Task: estimate the DFT-PBE result for a Cl dopant on a Se site (Cl_Se) in trigonal PtSeTe (No. 156) (1/9 substitution) (remark: doubtful: it includes the strain energy of another functional's geometry).
Answer: energy of substitution 0.19 eV